Computed values

We ran HSE06 on r²SCAN geometries on a Ga atom (bonded to 4 O; 3.81 Å from the defect) at an O vacancy (charge +2; the missing O was bonded to 1 In and 1 Ga; nearest metals In at 2.3 Å, Zn at 2.9 Å, Ga at 3.1 Å, In at 3.2 Å and In at 3.3 Å) in a-InGaZnO₄ (cooling rate 3 K/ps) (remark: such values missed their lab check; a learned potential made the glass; includes a lasting rearrangement of the glass; the sign means little, as η is near 1) and found that its ⁷¹Ga C_Q is 14.1 MHz.
We ran LDA on PBEsol geometries on Pd randomly substituted for Ni in nickel monoaluminide (Pm3̄m) (defect-to-lattice-site ratio 25.0:100, corresponding to 50% of the nickel positions) and found that its Fermi-level DOS per atom is 0.35 states/(eV atom).
When an O atom (bonded to 4 In; 3.54 Å from the defect) at two interstitial H from a split H2 (charge 0; as one H on metal and a hydroxyl; the metals nearest to either H are In at 1.7 Å, In at 2.7 Å, In at 2.8 Å, In at 2.9 Å and In at 3.2 Å) in amorphous In₂O₃ is calculated with HSE06 on r²SCAN geometries (remark: such values missed their lab check; a learned potential made the glass; includes a lasting rearrangement of the glass), the C_Q(¹⁷O) is 2.60 MHz.
When a pair made of a F interstitial and a Ca-for-Hf substitution in monoclinic hafnium(IV) oxide (P2₁/c) (total spin moment of 1 μB in the -2 charge state and 0 μB in the -3 charge state, with a metastable structure in the -2 charge state) is calculated with r²SCAN (remark: one charge is never the lowest (negative U); such values missed their lab check), the 1D effective phonon energy ħΩ, charge -2, -2/-3 CCD is 29 meV, the lattice relaxation energy in charge state -3, starting from the relaxed structure of charge state -2 is 1.59 eV, the HR factor, q = -3, starting at the q = -2 geometry is 45, the 1D effective phonon energy ħΩ, charge -3, -2/-3 CCD is 32 meV and the photoluminescence linewidth at 0 K for recombination of a conduction-band electron with the defect in charge state -2 is 0.62 eV.
We ran HSE06 on a pair made of a Li interstitial and a Ga-for-Si substitution in low quartz (silicon(IV) oxide) (charge -1, spin 1/2, about C1 symmetry, nucleus: O with 1 Si at 1.58 Å, 1 Li at 1.82 Å and 1 Ga at 2.01 Å, 2.01 Å from the atom with the most spin) (remark: this charge is never the stable one) and found that its Fermi contact hyperfine coupling a_iso of ¹⁷O is -31.8 MHz, its ¹⁷O dipolar hyperfine coupling T (A∥ = a_iso + 2T) is -1.40 MHz, its ¹⁷O quadrupolar coupling constant CQ is -4.23 MHz, its asymmetry parameter η is 0.24, its integrated spin magnetization in the atom's Voronoi volume is 0.012 electrons and its s-orbital spin population in the atom's PAW sphere is 0.003 electrons.
When the band of the antisymmetric deformation of CH3 bonded to Ir (2 modes per cell) at the reacting site before the step Me* → CH2* + H* (earlier: Me is adsorbed alone) on bare Ir(111) surface (supercell cross-section 1.0 nm²) is calculated with rev-vdW-DF2 (remark: such values missed their lab check in r2SCAN+rVV10), the ω_harm (intensity-weighted mean) is 1379 cm^-1.
When an ordered alloy formed by replacing 1 out of every 16 Ru atoms with Ag in elemental ruthenium (P6₃/mmc) (neutral Ru₁₅Ag supercell, space group P6̄m2, uniaxial tension along [0001], all other stress components relaxed) is calculated with r²SCAN (remark: run without spin, though a magnetic state lies lower at the highest stress), the true tensile stress σ at ε = 12.5% is 31.5 GPa, the true tensile stress σ at ε = 15% is 31.6 GPa, the true tensile stress σ at ε = 17.5% is 31.3 GPa and the true tensile stress σ at ε = 20% is 30.2 GPa.
We ran r²SCAN-D4/SMD//B3LYP-D4 with no outer waters on the aqueous conversion of [Zr(C4H5NO4)(OH)2(H2O)2] (distorted pentagonal bipyramidal, singlet, ligand bound by 1 amine N and 2 carboxyl O) to [Zr(C4H5NO4)(OH)2(H2O)] (octahedral, singlet, ligand bound by 1 amine N and 2 carboxyl O) (balanced by liquid water; ligand, in any protonation state: L-aspartate) (remark: not checked against measurements) and found that its ΔG°(25 °C) is -0.4 kJ mol⁻¹.
When Si substituting for Ga near the SiO₂/GaN interfaces on both polar faces (3.3 Å inside GaN from interface 1, SiO₂/GaN on the (0001) Ga face) is calculated with HSE06 (remark: one site in one model; this method missed its lab check), the E(+1/0) − EV, with EV of GaN is 2.94 eV.
We ran HSE06 ΔSCF on r²SCAN+rVV10 geometries on a surface Al atom (bonded to 3 N, and to N of the adsorbate; 1.7 Å below the adsorbate-free surface's top heavy atom) beside intact adsorbed pyridine on AlN(0001) slab with three F adatoms per four first-layer Al atoms (surface coverage 1.00 nm⁻²) (remark: its lab check passed, but had no case like this; the slab has an unscreened polarization field; the slab's own field lowers the top's lines by roughly 0.55 eV against the substrate's; its calibration, in a metal, may not carry over; a bond of the surface opens) and found that its Al 2p3/2 core ionization energy (relative to the vacuum level of the surface with no adsorbate, calibrated using one experimental peak) is 80.07 eV.
When a Zn atom (neighbours O at 1.95 and 2.00 Å; H at 1.64 Å; nearest metal Ga at 3.08 Å; 1.64 Å from the defect) at an O vacancy holding one H (charge 0; as H on metal; the missing O was bonded to 4 Zn; nearest metals Zn at 1.9 Å, Zn at 2.0 Å, Zn at 2.1 Å, Zn at 2.4 Å and Zn at 3.6 Å) in amorphous ternary oxide containing gallium and zinc in a mole ratio of 1 to 5 is calculated with LAK on r²SCAN geometries (remark: not checked against measurements; a learned potential made the glass; the isotropic part lacks core polarization; this form is never the stable one in HSE06), the ⁶⁷Zn isotropic hf coupling is -16.9 MHz, the ⁶⁷Zn hyperfine principal value (smallest in magnitude) is -13.2 MHz, the intermediate-magnitude principal value of the ⁶⁷Zn hyperfine tensor is -18.0 MHz and the largest-magnitude principal component of the zinc-67 hyperfine interaction is -19.4 MHz.
We ran HSE06 on a Fe-for-La substitution in A-type lanthanum sesquioxide (total spin moment of 6 μB in the +3 charge state and 7 μB in the +2 charge state, with a metastable structure in the +3 charge state) (remark: the same atoms are lower as another defect; may be a broken-symmetry spin state; such energies were too low in their lab check) and found that its vertical transition energy for radiative electron capture, initial charge state +3 is 3.70 eV.
When a surface Al atom (bonded to 8 Al, and to F of the adsorbate; 0.1 Å above the adsorbate-free surface's top heavy atom) beside the adsorbed product of the step WF5* → WF4* + F* (earlier: WF6 dissociates at its bond to F) on pristine Al(111) (surface coverage 0.91 nm⁻²) is calculated with r²SCAN ΔSCF on r²SCAN+rVV10 geometries (remark: its lab check passed, but had no case like this; not fully relaxed in its magnetic state; may be in another magnetic state; the product may have lower forms), the Al 2p3/2 core-level binding energy relative to EF (calibrated against one experimental peak) is 73.01 eV, the aluminum 2p3/2 core-electron binding energy shift (ΔCEBE) from the same level in the substrate is 0.36 eV, the initial-state term of ΔEB(Al 2p3/2) relative to the substrate line is 0.34 eV and the final-state (screening) contribution to the Al 2p3/2 binding energy shift from the substrate line is 0.02 eV.
We ran HSE06 on r²SCAN geometries on TiO2 (P42/mnm) (rutile-type structure, in tension along [001], other stresses relaxed) (remark: the same calculation in r2SCAN missed its lab check; in r2SCAN an instability sets in before the peak) and found that its ideal strength in tension, estimated at the strain where the r2SCAN stress peaks is 52.7 GPa.
We ran r²SCAN+rVV10 on the reaction Cl(g) + H* → HCl(g) (abstraction by a radical) at a surface Si atom on H-covered 3C-SiC(001)-2×1 (1.52 nm² cell) (remark: not checked against measurements; the path is probably at a poor site) and found that its ΔE_rxn from the separated reactants to the separated products is -0.88 eV, its reaction energy from separated reactants to adsorbed products, before desorption is -1.12 eV and its E_des of the gaseous product is 0.24 eV.
When the etch step (*C)3Si• + NF3(g) → (*C)3SiF + NF2(g) (the dangling bond taking F from NF3) on 4H-SiC(0001), with one H on each top Si atom (0.98 nm² cell) is calculated with HSE06-D3(BJ)//r²SCAN+rVV10 with a ωB97M-V cluster correction (remark: not checked against measurements; on the hexagonally stacked one of this polytype's two terraces), the pre-reaction adsorption energy (negative = favorable) is -0.11 eV, the ΔE (separated reactants → separated products) is -4.27 eV, the reaction energy from separated reactants to adsorbed products is -4.37 eV and the desorption energy of the gas-phase product is 0.10 eV.